Simulation summary

V2SbS (space group R3m) by DFT-PBEsol → mean atomic volume 15.8 A^3/atom
Rb2LiTlI4 (space group P2/m) by DFT-HSE06 → formation enthalpy -1.36 eV/atom
monoclinic ZrW$_2$S$_5$Se (space group Cm) by rVV10 (remark: without LO-TO splitting) → maximum zone-center phonon frequency (no LO-TO splitting) 405 1/cm
trigonal MgZn$_5$S$_4$Se$_2$ (space group P3m1), +1% biaxial strain in the (0001) plane by optPBE-vdW → E$_{strain}$ 1.490 meV per atom, half-trace of the in-plane stress tensor (compression negative) 1.190 GPa
rhombohedral Zr$_2$VTa (space group R$\bar{3}$m) by DFT-HSE06 (remark: not the ground state) → theoretical electronic band gap 0.00 eV
B3 magnesium selenide, +1.5% biaxial strain in the (111) plane by DFT-PBEsol → lowest zone-centre optic mode frequency (negative when imaginary) 263.2 1/cm, isotropic average of the lattice thermal conductivity tensor at 300 K 19.45 W/(m K), phonon thermal conductivity perpendicular to the c-axis at 300 K 19.89 W/(m K), c-axis lattice thermal conductivity at 300 K 18.55 W/(m K), average κ$_L$ at 300 K (isotopically pure) 20.89 W/(m K)
SnSi5 (space group P3m1) by revTPSS → formation enthalpy 0.11 eV/atom
monoclinic In$_2$AlGaSe$_4$ (space group Cm) by PET-OMAD-S+D3(BJ) (machine-learned potential) (remark: doubtful: it relaxed to a cell whose proportions differ from the given one's by over 8%) → bulk modulus K 31 GPa
L12 ScIr$_3$ (space group Pm$\bar{3}$m) by DFT-PBEsol → EPC constant λ 0.811, electronic mean free path ℓ at 300 K 4.013 nm
tetragonal SrCuGe$_3$ (space group I4mm) by DFT-r2SCAN → mean atomic volume 19.9 A^3/atom
rhombohedral BaB$_2$GeO$_6$ (space group R$\bar{3}$) by TM (remark: doubtful) → m$_h$* (harmonic average over directions) 2.412 m_e
LaTlSSe (space group P-6m2) by DFT-PBEsol (remark: without LO-TO splitting) → maximum zone-center phonon frequency (no LO-TO splitting) 244 1/cm
hexagonal MgYCu$_2$ (space group P6$_3$/mmc) by DFT-PBEsol → mass density 5.516 g/cm^3, mean nearest-neighbour distance 2.702 angstrom, length of lattice vector a 4.493 angstrom, lattice parameter c 8.276 angstrom, ⟨d$_{NN}$⟩ (Y site, 8-fold coordination) 2.888 angstrom
rhombohedral Ca$_2$Pd$_3$Sb (space group R$\bar{3}$m) by TM → formation enthalpy -0.76 eV/atom
rhombohedral Rb$_2$K$_2$BeAs$_2$ (space group R$\bar{3}$m) by DFT-PBEsol (remark: doubtful) → total (electronic + ionic) dielectric constant 8.5
In4AlGaN6 (space group Pm), -1% uniaxial strain along [100] by DFT-HSE06 → length of lattice vector a 5.833 angstrom, unit-cell edge length b 3.396 angstrom, lattice parameter c 8.330 angstrom, mass density 6.441 g/cm^3, mean nearest-neighbour distance 2.012 angstrom, shortest N–X distance (X in the first shell) 1.903 angstrom
GeSi4C5 (space group I-4m2) by PET-OMAD-S (machine-learned potential) → elastic constant C$_{44}$ 211.5 GPa, Poisson's ratio (Hill) 0.184, empirical-model Hv 24.87 GPa, polycrystalline longitudinal sound velocity 10.55 km/s, transverse elastic wave velocity in the polycrystal 6.563 km/s, Debye temperature from elastic constants 979.1 K
monoclinic Zr$_4$Sc$_2$C$_3$ (space group C2/m) by PET-MAD-S 1.6 (machine-learned potential) → mean atomic volume 17.7 A^3/atom
rhombohedral Cd$_2$STe (space group R$\bar{3}$m) by DFT-HSE06 → density of states N(E) averaged over approximately E$_F$ ± 0.2 eV 0.132 states/eV per atom
V2MoO8 (space group Cmm2) by DFT-PBEsol → formation enthalpy -2.17 eV/atom
orthorhombic CdMnTe$_2$ (space group Pmm2) by DFT-PBEsol (remark: not the ground state) → Hill shear modulus 12.16 GPa, modulus of elasticity (Hill average) 33.24 GPa, maximum atom-resolved spin moment 4.411 Bohr magnetons, Poisson's ratio (Hill) 0.367, polycrystalline longitudinal sound velocity 3.259 km/s, transverse elastic wave velocity in the polycrystal 1.494 km/s
Rb2SiP2 (space group Ibam) by r²SCAN+D3(BJ) → mean atomic volume 29.0 A^3/atom
VTi2W3 (space group P4/mmm) by DFT-PBEsol → density of states N(E) averaged over approximately E$_F$ ± 0.2 eV 1.390 states/eV per atom, Hill shear modulus 48.93 GPa, modulus of elasticity (Hill average) 136.6 GPa, elastic constant C$_{11}$ 297.8 GPa, elastic constant C$_{12}$ 191.2 GPa, elastic constant C$_{13}$ 176.9 GPa
BaSi2 (space group P4332), -2.4% biaxial strain in the (001) plane by DFT-r2SCAN → mass density 4.316 g/cm^3, mean nearest-neighbour distance 2.722 angstrom, shortest Si–X distance (X in the first shell) 2.419 angstrom, first-shell Si bond distance (max.) 2.436 angstrom, out-of-plane strain normal to (001) 2.101 %; vs experiment: unstrained BaSi2 (orthorhombic BaSi2 type, Pnma): density = 3.54 g/cm³